* (1 0 0)-oriented tetragonal ordered AlP0.2Sb0.8 surface (I-4, #82), 19.0 Å film: LDA conduction band minimum below the vacuum level 4.57 eV
* CaMg8Y3 (P3m1), neutral Y vacancy (next to 12 Mg and 4 Y), 36-atom cell: HSEsol near-Fermi-level density of states (DOS, window half-width ≈ 0.4 eV) 0.715 states/eV per atom
* monoclinic In2SnBr2I2 (C2/m, #12): r2SCAN electron effective mass m* 0.57 m0
* tetragonal Ta3W4 (I4/mmm, #139): HSE12 computed E_g 0.00 eV